Relaxed structures from a DFT study of Ba on Al's site in GaAlSb2 (P-4m2)

They can include metastable forms and reference structures, such as a clean host or a free molecule. Learned potentials proposed many of the starting structures, and made any amorphous part.

A periodic cell (Al23BaGa24Sb48, atomic moments summing to 0.5 μB), relaxed in r2SCAN+rVV10:
96
Lattice="8.6766 0 -12.2576 4.3383 13.0149 -6.1288 8.6766 4.3383 12.2576" pbc="T T T"
Al 10.838 6.497 -15.3
Al 10.858 10.835 -15.307
Sb 10.846 8.673 -13.765
Sb 10.836 13.029 -13.803
Ga 8.682 13.015 -12.253
Ga 8.678 0.059 -12.223
Ga 8.704 4.285 -12.19
Ga 8.676 8.681 -12.244
Ga 13.008 8.691 -12.234
Ga 12.924 12.924 -12.184
Sb 13.057 6.484 -10.775
Sb 8.671 6.507 -10.741
Sb 8.66 10.854 -10.724
Sb 17.334 15.182 -10.741
Sb 8.797 2.159 -10.65
Sb 12.945 10.801 -10.622
Al 10.874 6.669 -9.308
Al 6.521 6.521 -9.179
Al 15.18 10.847 -9.166
Al 6.498 10.861 -9.174
Al 15.187 15.186 -9.165
Al 10.775 10.921 -9.123
Ba 10.865 2.228 -7.993
Sb 6.497 4.327 -7.672
Sb 6.507 8.684 -7.638
Sb 15.181 8.678 -7.625
Sb 10.84 8.757 -7.64
Sb 6.509 13.023 -7.631
Sb 15.188 13.015 -7.629
Sb 10.849 13.075 -7.621
Sb 10.855 5.28 -7.098
Ga 4.354 4.322 -6.103
Ga 4.334 8.677 -6.121
Ga 8.677 8.671 -6.116
Ga 13.01 8.691 -6.103
Ga 13.017 13.025 -6.106
Ga 17.357 13.015 -6.105
Ga 8.678 13.104 -6.101
Ga 8.576 4.442 -6.04
Ga 13.123 4.443 -6.017
Sb 4.354 2.157 -4.59
Sb 8.719 2.17 -4.638
Sb 4.318 6.501 -4.599
Sb 17.348 10.847 -4.584
Sb 4.32 10.855 -4.626
Sb 8.717 10.871 -4.647
Sb 13.021 10.857 -4.582
Sb 13.04 15.187 -4.581
Sb 17.363 15.187 -4.589
Sb 8.598 6.572 -4.486
Sb 13.092 6.586 -4.479
Al 6.527 10.67 -3.193
Al 6.535 2.166 -3.086
Al 10.842 10.843 -3.051
Al 2.183 2.17 -3.046
Al 6.428 6.452 -2.99
Al 10.843 6.514 -3.041
Al 15.257 6.553 -2.965
Al 15.186 10.849 -3.037
Al 15.2 15.19 -3.041
Sb 2.174 4.333 -1.501
Sb 6.516 4.285 -1.507
Sb 10.849 4.343 -1.505
Sb 15.192 4.336 -1.503
Sb 6.493 8.61 -1.5
Sb 10.845 8.683 -1.499
Sb 15.222 8.716 -1.452
Sb 10.85 13.033 -1.538
Sb 15.185 13.022 -1.506
Sb 6.509 12.181 -1.07
Ga 4.352 4.257 0.018
Ga 8.678 4.329 0.016
Ga 13.022 4.34 0.014
Ga 8.673 8.668 0.02
Ga 13.02 8.675 0.021
Ga 13.01 13.014 0.009
Ga 8.767 12.919 0.092
Sb 8.674 6.499 1.541
Sb 12.998 6.507 1.539
Sb 13.026 10.847 1.54
Sb 13.01 15.182 1.53
Sb 4.218 2.177 1.606
Sb 8.736 10.78 1.633
Al 6.466 2.17 2.987
Al 15.226 6.509 2.987
Al 6.503 6.518 3.08
Al 10.839 6.505 3.081
Al 10.906 10.812 3.141
Al 10.848 15.19 3.069
Sb 6.515 4.325 4.589
Sb 10.845 4.344 4.624
Sb 10.84 13.019 4.617
Sb 10.859 8.647 4.655
Ga 8.67 4.339 6.142
Ga 8.675 8.676 6.156
Sb 8.688 6.506 7.672

A periodic cell (Al23BaGa24Sb48, charge -1), relaxed in r2SCAN+rVV10:
96
Lattice="8.6766 0 -12.2576 4.3383 13.0149 -6.1288 8.6766 4.3383 12.2576" pbc="T T T"
Al 10.838 6.496 -15.313
Al 10.87 10.854 -15.317
Sb 10.853 8.679 -13.777
Sb 15.191 12.919 -13.805
Sb 10.87 13.032 -13.789
Ga 13.068 12.947 -12.288
Ga 8.683 4.305 -12.218
Ga 8.696 8.674 -12.241
Ga 12.985 8.677 -12.203
Sb 8.663 2.105 -10.792
Sb 17.333 15.162 -10.771
Sb 8.709 6.504 -10.706
Sb 13.004 6.459 -10.738
Sb 13.007 10.848 -10.697
Sb 8.681 10.87 -10.74
Al 6.528 6.518 -9.181
Al 10.869 6.696 -9.16
Al 15.185 10.846 -9.17
Al 10.844 10.998 -9.201
Ba 10.873 3 -8.586
Sb 6.531 4.319 -7.682
Sb 6.515 13.009 -7.663
Sb 10.878 13.12 -7.658
Sb 6.515 8.689 -7.643
Sb 15.171 8.685 -7.624
Sb 10.848 8.883 -7.641
Sb 15.197 13.035 -7.649
Sb 10.866 5.606 -6.737
Ga 8.708 13.002 -6.168
Ga 4.363 0.013 -6.141
Ga 4.368 4.333 -6.134
Ga 4.34 8.685 -6.126
Ga 8.681 8.695 -6.107
Ga 13.008 8.726 -6.081
Ga 17.365 13.037 -6.125
Ga 13.033 13.07 -6.123
Ga 8.604 4.424 -6.013
Ga 13.123 4.433 -5.998
Sb 8.704 2.149 -4.645
Sb 4.367 2.18 -4.602
Sb 4.318 6.513 -4.609
Sb 4.357 10.849 -4.604
Sb 8.679 10.861 -4.603
Sb 13.015 10.913 -4.588
Sb 17.35 10.868 -4.6
Sb 13.071 15.227 -4.586
Sb 17.384 15.214 -4.605
Sb 8.564 6.602 -4.47
Sb 13.137 6.617 -4.452
Al 2.196 2.171 -3.062
Al 6.545 2.233 -3.088
Al 10.849 2.187 -3.07
Al 10.847 6.546 -3.063
Al 6.516 10.801 -3.056
Al 10.839 10.866 -3.053
Al 15.183 10.898 -3.059
Al 15.231 15.215 -3.05
Al 6.412 6.577 -2.97
Al 15.295 6.591 -2.949
Sb 15.18 4.334 -1.553
Sb 2.175 4.335 -1.508
Sb 6.535 4.378 -1.532
Sb 10.854 4.365 -1.531
Sb 10.84 8.705 -1.502
Sb 15.212 8.777 -1.469
Sb 10.825 13.039 -1.523
Sb 15.198 13.051 -1.501
Sb 6.473 8.708 -1.443
Ga 4.38 4.258 -0.019
Ga 8.692 4.366 0.005
Ga 13.027 4.366 -0.01
Ga 8.674 8.694 0.029
Ga 13.015 8.708 0.014
Ga 8.63 12.944 -0.014
Ga 13.002 13.029 -0.013
Sb 4.369 2.107 1.463
Sb 8.654 6.527 1.546
Sb 12.98 6.531 1.526
Sb 13.03 10.877 1.539
Sb 13.012 15.195 1.518
Sb 8.698 10.841 1.579
Al 6.509 2.156 2.99
Al 15.196 6.49 2.985
Al 10.821 15.188 3.026
Al 6.481 6.517 3.082
Al 10.824 6.526 3.072
Al 10.871 10.852 3.094
Al 15.187 15.186 3.054
Sb 6.506 4.323 4.582
Sb 10.853 4.367 4.62
Sb 10.859 8.687 4.629
Sb 10.853 13.042 4.606
Ga 8.667 4.345 6.122
Ga 8.679 8.687 6.141
Ga 12.997 17.328 6.09
Sb 8.704 6.52 7.66

A periodic cell (Al11BaGa12Sb24, charge -1), relaxed in r2SCAN+rVV10 with forces of up to 0.15 eV/Å left:
48
Lattice="-4.3383 -8.6766 -6.1288 4.3383 -8.6766 6.1288 -8.6766 4.3383 6.1288" pbc="T T T"
Al -6.459 -6.548 -3.201
Ba -2.385 -5.797 -2.296
Sb -2.168 -13.035 -1.572
Sb -6.446 -8.676 -1.576
Sb -6.478 -4.405 -1.578
Sb -2.039 -8.868 -1.462
Sb -2.143 -3.088 -0.636
Ga -4.258 -8.804 -0.044
Ga -8.652 -4.387 -0.038
Ga -4.421 -4.26 0.125
Sb 0.023 -15.305 1.394
Sb -4.28 -6.575 1.447
Sb 0.034 -11.024 1.548
Sb -4.342 -10.92 1.525
Sb -8.625 -6.574 1.455
Sb 0.007 -6.58 1.452
Sb -8.793 -2.256 1.489
Sb 0.119 -2.113 1.642
Sb -4.454 -2.095 1.659
Al -6.52 -10.895 3.04
Al -2.153 -10.895 3.05
Al -6.465 -6.556 3
Al -2.136 -6.538 3.026
Al -2.156 -2.17 3.044
Al -10.709 -6.545 3.092
Al -6.675 -2.177 3.074
Sb -6.498 -8.715 4.55
Sb 2.157 -8.559 4.495
Sb -6.506 -13.072 4.557
Sb -2.148 -8.707 4.551
Sb -6.509 -4.394 4.561
Sb -2.152 -4.361 4.555
Sb -6.535 -0.012 4.599
Ga -4.293 -0.048 6.046
Ga -8.689 -8.808 6.071
Ga -4.311 -8.807 6.084
Ga 0.012 -8.694 6.104
Ga -4.331 -4.404 6.069
Ga 0.009 -4.378 6.096
Ga -8.611 -4.518 6.19
Ga -8.591 0.054 6.244
Sb -4.335 -6.592 7.572
Sb -0.017 -6.534 7.623
Sb -4.313 -2.216 7.571
Al -2.192 -6.547 9.149
Al -6.494 -2.091 9.087
Al -6.469 -6.448 9.153
Ga -4.37 -4.416 12.173

A periodic cell (Al23BaGa24Sb48, charge -1), relaxed in r2SCAN+rVV10:
96
Lattice="8.6766 0 -12.2576 4.3383 13.0149 -6.1288 8.6766 4.3383 12.2576" pbc="T T T"
Al 10.865 10.828 -15.305
Sb 10.851 8.654 -13.767
Sb 10.895 13.014 -13.785
Ga 13.107 12.916 -12.288
Ga 8.713 13 -12.273
Ga 8.669 4.29 -12.246
Ga 8.695 8.632 -12.232
Ga 12.974 8.676 -12.176
Sb 8.607 2.062 -10.88
Sb 17.328 15.122 -10.764
Sb 8.707 6.461 -10.694
Sb 13.009 6.453 -10.731
Sb 8.681 10.839 -10.741
Sb 12.995 10.85 -10.664
Al 6.53 6.49 -9.167
Al 10.875 6.654 -9.168
Al 6.521 10.827 -9.19
Al 10.821 10.993 -9.166
Al 15.188 15.177 -9.184
Al 15.18 10.823 -9.146
Ba 10.515 2.86 -8.44
Sb 6.546 4.286 -7.673
Sb 6.516 8.665 -7.632
Sb 15.17 8.656 -7.607
Sb 10.848 8.849 -7.645
Sb 6.52 12.988 -7.645
Sb 15.181 13.012 -7.631
Sb 10.835 13.109 -7.598
Sb 10.881 5.573 -6.752
Ga 4.375 4.29 -6.117
Ga 4.338 8.655 -6.115
Ga 8.688 8.688 -6.106
Ga 13.002 8.68 -6.076
Ga 13.015 13.035 -6.103
Ga 17.351 13.009 -6.107
Ga 8.665 13.067 -6.074
Ga 13.116 4.381 -6.006
Ga 8.596 4.452 -5.97
Sb 4.369 2.139 -4.588
Sb 8.716 2.134 -4.647
Sb 4.331 6.48 -4.602
Sb 4.353 10.816 -4.593
Sb 17.35 10.844 -4.581
Sb 8.683 10.853 -4.599
Sb 13.001 10.869 -4.583
Sb 13.03 15.191 -4.566
Sb 17.368 15.181 -4.58
Sb 8.567 6.613 -4.438
Sb 13.134 6.567 -4.449
Al 6.552 2.185 -3.08
Al 6.52 10.731 -3.06
Al 15.17 10.87 -3.058
Al 10.81 15.158 -3.104
Al 2.193 2.148 -3.047
Al 2.171 6.469 -3.048
Al 10.854 6.518 -3.045
Al 10.835 10.836 -3.036
Al 15.201 15.181 -3.04
Al 6.409 6.529 -2.936
Al 15.285 6.549 -2.938
Sb 15.151 4.279 -1.557
Sb 2.184 4.312 -1.495
Sb 6.522 4.319 -1.51
Sb 10.841 4.338 -1.515
Sb 10.839 8.674 -1.486
Sb 15.188 8.747 -1.478
Sb 6.581 12.817 -1.519
Sb 10.84 13.011 -1.506
Sb 15.195 13.021 -1.489
Sb 6.458 8.669 -1.418
Ga 4.371 4.23 0.026
Ga 8.679 4.326 0.023
Ga 13.011 4.326 0.008
Ga 8.669 8.664 0.042
Ga 13.009 8.68 0.032
Ga 8.672 12.892 0.025
Ga 13.009 12.999 0.01
Sb 12.966 6.5 1.536
Sb 13.017 15.168 1.538
Sb 4.244 2.157 1.614
Sb 8.645 6.495 1.558
Sb 8.7 10.794 1.616
Sb 13.027 10.848 1.564
Al 15.192 6.461 2.97
Al 10.814 15.135 3.03
Al 6.476 6.49 3.097
Al 10.814 6.489 3.08
Al 10.874 10.806 3.125
Sb 6.519 4.305 4.611
Sb 10.852 4.335 4.633
Sb 10.843 12.999 4.627
Sb 10.863 8.641 4.65
Ga 8.675 4.323 6.148
Ga 12.981 17.258 6.059
Ga 8.678 8.664 6.157
Sb 8.701 6.499 7.68

A periodic cell (Al23BaGa24Sb48, charge -1), relaxed in r2SCAN+rVV10 with forces of up to 0.14 eV/Å left:
96
Lattice="8.6766 0 -12.2576 4.3383 13.0149 -6.1288 8.6766 4.3383 12.2576" pbc="T T T"
Al 10.874 10.816 -15.289
Sb 10.846 8.648 -13.751
Sb 10.843 13.016 -13.784
Ga 8.651 0.046 -12.219
Ga 8.693 4.303 -12.211
Ga 8.67 8.64 -12.228
Ga 13.013 8.662 -12.213
Ga 8.684 12.987 -12.237
Ga 12.936 12.947 -12.15
Sb 17.335 15.189 -10.758
Sb 8.733 2.183 -10.688
Sb 8.699 6.49 -10.697
Sb 13.016 6.498 -10.715
Sb 8.651 10.819 -10.709
Sb 12.887 10.771 -10.587
Al 6.527 6.484 -9.163
Al 10.859 6.54 -9.154
Al 6.489 10.835 -9.163
Al 15.172 10.799 -9.182
Al 15.19 15.148 -9.186
Al 10.748 10.763 -9.076
Ba 11.112 1.331 -8.547
Sb 10.823 4.41 -7.658
Sb 6.524 4.306 -7.636
Sb 15.181 8.647 -7.623
Sb 6.503 8.664 -7.624
Sb 6.504 12.993 -7.606
Sb 10.877 12.963 -7.633
Sb 15.19 12.979 -7.645
Sb 10.819 8.639 -7.544
Ga 4.385 4.281 -6.078
Ga 8.714 4.406 -6.124
Ga 12.955 4.39 -6.133
Ga 4.341 8.676 -6.092
Ga 8.644 8.684 -6.061
Ga 13.024 8.653 -6.08
Ga 13.033 12.979 -6.105
Ga 17.353 12.99 -6.116
Ga 8.716 13.094 -6.127
Sb 4.357 2.122 -4.555
Sb 8.705 2.192 -4.624
Sb 4.33 6.482 -4.593
Sb 8.677 6.531 -4.551
Sb 13.017 10.826 -4.564
Sb 17.352 10.825 -4.593
Sb 4.364 10.859 -4.576
Sb 8.675 10.908 -4.58
Sb 13.076 15.149 -4.582
Sb 17.392 15.16 -4.585
Sb 13.044 6.503 -4.54
Al 6.552 2.08 -3.066
Al 6.508 6.371 -3.073
Al 2.177 2.135 -3.029
Al 2.162 6.484 -3.05
Al 10.857 6.495 -3.028
Al 15.209 6.478 -3.007
Al 6.519 10.651 -3.029
Al 10.838 10.83 -3.032
Al 15.191 10.808 -3.04
Al 15.231 15.137 -3.043
Sb 6.563 4.25 -1.549
Sb 2.172 4.326 -1.512
Sb 10.859 4.307 -1.512
Sb 15.184 4.278 -1.512
Sb 6.502 8.468 -1.492
Sb 10.843 8.664 -1.485
Sb 15.204 8.659 -1.485
Sb 10.831 13.033 -1.536
Sb 15.18 12.979 -1.497
Sb 6.505 11.723 -0.591
Ga 4.395 4.392 -0.071
Ga 8.698 4.29 0.017
Ga 13.023 4.313 0.018
Ga 13.02 8.656 0.024
Ga 12.999 13.003 0.016
Ga 8.677 8.625 0.051
Ga 8.775 12.89 0.153
Sb 4.415 2.283 1.418
Sb 12.993 6.486 1.546
Sb 13.037 10.831 1.55
Sb 13.002 15.169 1.545
Sb 8.674 6.452 1.558
Sb 8.794 10.73 1.701
Al 6.519 2.18 2.992
Al 15.208 6.496 3.015
Al 10.841 6.443 3.093
Al 6.5 6.473 3.09
Al 10.82 15.138 3.058
Al 10.958 10.749 3.197
Sb 6.483 4.305 4.621
Sb 10.845 4.283 4.643
Sb 10.855 12.986 4.636
Sb 10.886 8.577 4.691
Ga 8.652 4.314 6.139
Ga 8.675 8.637 6.155
Sb 8.685 6.478 7.686

A periodic cell (Al11BaGa12Sb24, atomic moments summing to 0.5 μB), relaxed in r2SCAN+rVV10 with forces of up to 0.24 eV/Å left:
48
Lattice="-4.3383 -8.6766 -6.1288 4.3383 -8.6766 6.1288 -8.6766 4.3383 6.1288" pbc="T T T"
Ga -4.331 -8.631 -6.047
Al -6.436 -6.522 -3.188
Ba -1.619 -6.947 -2.062
Sb -6.569 -8.658 -1.59
Sb -6.522 -4.371 -1.62
Sb -2.16 -13.115 -1.516
Sb -2.239 -3.928 -1.393
Sb -2.227 -9.77 -0.802
Ga -8.672 -4.288 -0.124
Ga -4.434 -4.254 -0.006
Ga -0.038 -4.225 -0.001
Ga 0.019 -13.159 0.076
Ga -4.514 -8.74 0.063
Sb -8.696 -2.094 1.285
Sb -8.687 -6.467 1.402
Sb -0.031 -6.508 1.421
Sb -4.351 -6.48 1.458
Sb -4.362 -2.118 1.531
Sb -4.476 -10.928 1.601
Sb 0.006 -2.147 1.578
Sb 0.22 -15.241 1.685
Sb 0.073 -11.002 1.657
Al -6.603 -2.125 2.914
Al -2.21 -10.855 3.028
Al -10.798 -6.593 2.992
Al -6.555 -6.523 2.981
Al -2.173 -6.492 2.985
Al -6.646 -10.895 3.103
Al -2.183 -2.17 3.057
Sb -6.575 -8.666 4.543
Sb -2.149 -8.651 4.497
Sb -6.578 -4.324 4.491
Sb -2.185 -4.344 4.546
Sb -6.607 0.012 4.522
Sb -6.58 -13.068 4.593
Sb 2.198 -8.592 4.63
Ga -4.334 -8.619 5.959
Ga -4.386 -4.303 6.028
Ga -4.418 0.016 6.038
Ga -0.02 -8.668 6.077
Ga -0.033 -4.368 6.114
Ga -8.563 -4.538 6.275
Sb -4.335 -6.478 7.527
Sb 0 -6.528 7.626
Sb -4.39 -2.151 7.568
Al -2.201 -6.497 9.119
Al -6.541 -2.196 9.116
Al -6.399 -6.356 9.172

A periodic cell (Al11BaGa12Sb24, charge -1), relaxed in r2SCAN+rVV10:
48
Lattice="-4.3383 -8.6766 -6.1288 4.3383 -8.6766 6.1288 -8.6766 4.3383 6.1288" pbc="T T T"
Al -6.569 -6.616 -3.179
Sb -6.445 -4.444 -1.659
Sb -2.189 -12.819 -1.576
Sb -2.13 -8.34 -1.588
Sb -6.494 -8.694 -1.521
Sb -2.17 -3.168 -0.706
Ga -4.255 -8.706 -0.056
Ga -8.58 -4.523 -0.128
Ga -0.106 -13.194 -0.005
Ga -0.062 -8.751 -0.014
Ga -4.403 -4.357 0.058
Sb -0.134 -15.411 1.421
Sb -8.521 -2.42 1.383
Sb -0.029 -10.951 1.496
Sb -4.351 -10.866 1.493
Sb -8.659 -6.587 1.525
Sb -4.339 -6.564 1.517
Sb 0.009 -6.551 1.501
Sb -4.389 -2.161 1.613
Sb 0.116 -2.145 1.621
Al -2.187 -10.885 3.045
Al 2.117 -10.584 3.044
Al -2.158 -6.502 3.038
Al -2.144 -2.162 3.049
Ba -10.811 -0.929 2.97
Al -6.506 -10.875 3.058
Al -6.498 -6.566 3.084
Al -10.759 -6.226 3.15
Al -6.543 -2.198 3.097
Sb -2.148 -8.689 4.543
Sb -6.498 -13.062 4.571
Sb -6.536 -8.743 4.641
Sb 2.133 -8.451 4.553
Sb -6.537 -4.39 4.614
Sb -2.186 -4.339 4.59
Sb -6.528 -0.018 4.601
Ga -8.717 4.201 6.028
Ga -4.277 -8.866 6.094
Ga -0.015 -8.706 6.137
Ga -4.363 -4.421 6.119
Ga -0.007 -4.352 6.103
Ga -4.331 -0.077 6.119
Ga -8.619 0.015 6.208
Sb -4.397 -6.631 7.626
Sb -0.095 -6.527 7.621
Sb -4.345 -2.238 7.644
Al -2.238 -6.538 9.175
Al -6.519 -1.958 9.157

A periodic cell (Al11BaGa12Sb24, charge +1), relaxed in HSE06:
48
Lattice="-4.3383 -8.6766 -6.1288 4.3383 -8.6766 6.1288 -8.6766 4.3383 6.1288" pbc="T T T"
Al -6.459 -6.492 -3.2
Ba -2.076 -6.46 -1.832
Sb -6.518 -8.652 -1.621
Sb -6.539 -4.357 -1.599
Sb -2.152 -13.106 -1.506
Sb -2.186 -9.516 -1.194
Sb -2.168 -3.418 -1.125
Ga -4.454 -8.793 0.02
Ga -8.681 -4.264 -0.035
Ga -4.457 -4.2 0.024
Sb -8.597 -6.518 1.381
Sb -4.283 -6.502 1.414
Sb -0.04 -6.513 1.401
Sb -8.834 -2.162 1.523
Sb 0.167 -15.189 1.635
Sb -4.398 -10.918 1.575
Sb 0.001 -10.939 1.554
Sb -4.381 -2.091 1.593
Sb 0.045 -2.071 1.579
Al -10.735 -6.705 2.878
Al -6.484 -6.539 2.979
Al -2.155 -6.516 3.011
Al -6.635 -2.15 2.971
Al -2.155 -2.166 3.045
Al -6.585 -10.872 3.07
Al -2.185 -10.84 3.055
Sb -6.516 -8.68 4.549
Sb -2.174 -8.664 4.548
Sb -6.523 -4.347 4.488
Sb -2.167 -4.344 4.528
Sb -6.549 0.008 4.525
Sb -6.531 -13.031 4.587
Sb 2.176 -8.619 4.627
Ga -4.352 -4.333 6.022
Ga -4.351 -0.017 6.019
Ga -4.342 -8.751 6.075
Ga -0.037 -8.661 6.108
Ga -8.602 -4.49 6.14
Ga -0.032 -4.352 6.101
Ga -8.647 -12.92 6.165
Ga -8.637 -8.782 6.15
Ga -8.588 0.157 6.183
Sb -4.279 -6.51 7.512
Sb -0.021 -6.502 7.63
Sb -4.35 -2.175 7.563
Al -6.433 -6.342 8.983
Al -6.515 -2.181 9.084
Al -2.193 -6.484 9.151

A periodic cell (Al11BaGa12Sb24, net moment 1 μB), relaxed in HSE06 with forces of up to 0.10 eV/Å left:
48
Lattice="-4.3383 -8.6766 -6.1288 4.3383 -8.6766 6.1288 -8.6766 4.3383 6.1288" pbc="T T T"
Al -6.464 -6.501 -3.225
Ba -2.063 -6.426 -1.954
Sb -2.15 -13.073 -1.587
Sb -6.522 -8.649 -1.628
Sb -6.535 -4.361 -1.63
Sb -2.17 -9.487 -1.045
Sb -2.163 -3.406 -0.95
Ga -8.673 -4.284 -0.065
Ga -0.027 -17.289 0.005
Ga -0.005 -13.106 -0.009
Ga -4.472 -8.763 0.04
Ga -4.479 -4.248 0.037
Sb -8.628 -6.504 1.399
Sb -0.011 -6.508 1.443
Sb 0.037 -10.944 1.55
Sb -4.322 -6.507 1.454
Sb -8.801 -2.167 1.474
Sb 0.14 -15.197 1.572
Sb -4.409 -10.918 1.562
Sb -4.396 -2.099 1.572
Sb 0.057 -2.069 1.592
Al -2.174 -10.84 3.018
Al -10.747 -6.587 2.961
Al -6.516 -6.538 3.001
Al -2.159 -6.51 3.009
Al -2.167 -2.171 3.029
Al -6.628 -2.141 2.971
Al -6.582 -10.888 3.071
Sb -2.161 -8.67 4.526
Sb 2.179 -8.63 4.531
Sb -6.52 -4.337 4.499
Sb -2.167 -4.342 4.534
Sb -6.548 0.012 4.528
Sb -6.548 -13.046 4.587
Sb -6.528 -8.69 4.551
Ga -4.35 -4.345 6.038
Ga -4.349 -0.008 6.028
Ga -4.327 -8.74 6.052
Ga 0.002 -8.674 6.065
Ga 0.004 -4.345 6.068
Ga -8.564 -4.449 6.189
Ga -8.561 0.126 6.221
Sb -4.305 -6.532 7.53
Sb -0.018 -6.508 7.593
Sb -4.345 -2.175 7.559
Al -6.435 -6.458 9.073
Al -2.187 -6.489 9.131
Al -6.498 -2.168 9.106

A periodic cell (Al11BaGa12Sb24, charge -1), relaxed in HSE06:
48
Lattice="-4.3383 -8.6766 -6.1288 4.3383 -8.6766 6.1288 -8.6766 4.3383 6.1288" pbc="T T T"
Al -2.176 -11.104 -3.058
Al -6.593 -6.444 -3.136
Sb -2.213 -13.245 -1.563
Sb -6.537 -8.599 -1.558
Sb -2.111 -4.654 -1.633
Sb -6.464 -4.297 -1.581
Sb -2.197 -9.845 -0.692
Ga -0.064 -12.906 -0.051
Ga -4.232 -4.294 -0.097
Ga -0.041 -4.26 -0.058
Ga -0.115 -17.232 0.023
Ga -4.368 -12.984 0.005
Ga -8.706 -8.55 -0.01
Ga -8.577 -4.11 -0.025
Ga -4.433 -8.662 0.058
Sb -8.473 -1.875 1.405
Sb -0.162 -15.029 1.452
Sb -8.681 -6.355 1.519
Sb -4.345 -6.434 1.488
Sb 0.031 -6.439 1.464
Sb -4.239 -2.148 1.478
Sb 0.024 -2.099 1.521
Sb -4.466 -10.855 1.611
Sb 0.09 -10.84 1.592
Al -2.179 -10.811 2.994
Al -6.502 -6.448 3.049
Al -2.137 -6.431 2.98
Ba -10.746 -3.42 2.961
Al -6.406 -2.074 2.981
Al 2.216 -11.099 3.136
Al -2.125 -2.117 3.069
Al -6.593 -10.834 3.162
Sb 2.156 -8.847 4.545
Sb -2.109 -8.597 4.475
Sb -6.514 -4.246 4.541
Sb -6.524 -8.601 4.596
Sb -2.183 -4.298 4.573
Sb -6.518 0.063 4.575
Sb -6.54 -12.971 4.705
Ga -4.25 -8.475 5.99
Ga 0.001 -8.655 6.094
Ga -4.358 -4.242 6.113
Ga -8.625 -4.324 6.166
Sb -0.096 -6.483 7.63
Sb -4.363 -6.415 7.645
Sb -4.346 -2.075 7.637
Al -6.513 -2.358 9.145
Al -2.218 -6.423 9.214

A periodic cell (Al11BaGa12Sb24, charge +1), relaxed in DD-RSH-CAM:
48
Lattice="-4.3383 -8.6766 -6.1288 4.3383 -8.6766 6.1288 -8.6766 4.3383 6.1288" pbc="T T T"
Al -6.452 -6.491 -3.208
Ba -2.075 -6.459 -1.809
Sb -6.518 -8.647 -1.631
Sb -6.54 -4.361 -1.607
Sb -2.151 -13.11 -1.514
Sb -2.188 -9.527 -1.196
Sb -2.169 -3.406 -1.125
Ga 0.028 -17.253 0.04
Ga -4.456 -8.791 0.018
Ga -8.682 -4.258 -0.034
Ga -4.46 -4.201 0.023
Sb -8.591 -6.517 1.381
Sb -4.279 -6.502 1.417
Sb -0.042 -6.514 1.399
Sb -8.857 -2.161 1.541
Sb -4.399 -10.917 1.582
Sb -0.001 -10.942 1.561
Sb -4.382 -2.091 1.6
Sb 0.046 -2.068 1.586
Sb 0.189 -15.19 1.655
Al -10.73 -6.712 2.873
Al -6.48 -6.538 2.977
Al -2.153 -6.516 3.01
Al -6.644 -2.151 2.966
Al -2.156 -2.166 3.045
Al -6.586 -10.872 3.073
Al -2.187 -10.84 3.056
Sb -6.518 -8.677 4.544
Sb -2.175 -8.664 4.544
Sb -6.525 -4.345 4.479
Sb -2.166 -4.344 4.522
Sb -6.551 0.005 4.516
Sb -6.533 -13.033 4.583
Sb 2.177 -8.613 4.617
Ga -4.354 -4.332 6.019
Ga -4.352 -0.019 6.016
Ga -4.344 -8.757 6.077
Ga -0.035 -8.663 6.107
Ga -8.601 -4.491 6.14
Ga -0.03 -4.351 6.101
Ga -8.637 -8.788 6.153
Ga -8.587 0.158 6.184
Sb -4.276 -6.512 7.513
Sb -0.019 -6.503 7.636
Sb -4.349 -2.175 7.569
Al -6.431 -6.337 8.978
Al -6.519 -2.181 9.079
Al -2.193 -6.486 9.151

A periodic cell (Al11BaGa12Sb24, net moment 1 μB), relaxed in DD-RSH-CAM with forces of up to 0.13 eV/Å left:
48
Lattice="-4.3383 -8.6766 -6.1288 4.3383 -8.6766 6.1288 -8.6766 4.3383 6.1288" pbc="T T T"
Al -6.457 -6.5 -3.233
Ba -2.063 -6.424 -1.934
Sb -2.149 -13.074 -1.597
Sb -6.524 -8.645 -1.64
Sb -6.536 -4.364 -1.641
Sb -2.171 -9.499 -1.041
Sb -2.164 -3.392 -0.943
Ga -8.673 -4.28 -0.065
Ga -0.03 -17.284 0.009
Ga -0.006 -13.111 -0.006
Ga -4.477 -8.762 0.038
Ga -4.484 -4.25 0.035
Sb -8.624 -6.502 1.4
Sb -0.016 -6.508 1.443
Sb -4.319 -6.507 1.457
Sb -8.822 -2.168 1.49
Sb 0.162 -15.197 1.59
Sb -4.412 -10.916 1.568
Sb 0.035 -10.947 1.556
Sb -4.397 -2.1 1.578
Sb 0.057 -2.065 1.6
Al -2.175 -10.839 3.016
Al -10.743 -6.587 2.958
Al -6.514 -6.538 2.999
Al -2.158 -6.509 3.01
Al -2.168 -2.172 3.028
Al -6.636 -2.141 2.965
Al -6.583 -10.888 3.075
Sb -6.53 -8.688 4.547
Sb -2.16 -8.67 4.522
Sb 2.181 -8.629 4.52
Sb -6.521 -4.335 4.488
Sb -2.165 -4.342 4.53
Sb -6.549 0.01 4.518
Sb -6.551 -13.049 4.585
Ga -4.351 -4.344 6.036
Ga -4.35 -0.009 6.025
Ga -4.329 -8.744 6.053
Ga 0.006 -8.676 6.064
Ga 0.007 -4.343 6.067
Ga -8.56 -4.451 6.189
Ga -8.557 0.128 6.223
Sb -4.303 -6.534 7.532
Sb -0.017 -6.509 7.598
Sb -4.343 -2.175 7.564
Al -6.433 -6.461 9.071
Al -2.187 -6.489 9.13
Al -6.5 -2.168 9.099
